Computed values

- an O vacancy near the interface of amorphous HfO2 on amorphous In2O3, 0.5 Å into the amorphous In2O3 from interface 2, at a site bonded to 1 Hf + 2 In: r²SCAN (remark: one site in one model; one charge is only metastable; the glass itself may hold the carrier; a nearby site is lower; a lower state of another sort isn't counted; not converged with the cell's size; a lower structure may be missing; the same calculation in HSE06 missed its lab check) (+2/0) charge transition level above the VBM of amorphous In2O3 2.08 eV